First-principles data

* Mn3Fe (space group Cmmm, no. 65): r²SCAN maximum spin moment within an atomic sphere 3.50 μ_B
* CuIrAsO6 (space group C2/c, no. 15): r2SCAN+U Cu 3d electron count per atom (filled states) 9.2, occupied Cu 3d band center relative to the valence band maximum -4.17 eV, Ir 5d electron count per atom (filled states) 6.4, occupied Ir 5d band center relative to the valence band maximum -4.19 eV, As 4s electron count per atom (filled states) 0.7, occupied As 4s band center relative to the valence band maximum -10.15 eV
* La3YbCu2O8 (space group P4mm, no. 99): r²SCAN first-neighbor distance r(Cu–O) 1.97 Å, first-neighbor distance r(Yb–O) 2.26 Å, first-neighbor distance r(La–O) 2.36 Å
* LaB (space group Cmcm, no. 63): r2SCAN+rVV10 shear modulus μ 19.7 GPa, Young's modulus (Y) 52.3 GPa, Poisson's ratio (μ) 0.33, density ρ 5.61 g/cm³, hydrostatic bulk modulus 45.8 GPa, universal anisotropy index (5G_V/G_R + K_V/K_R − 6) 25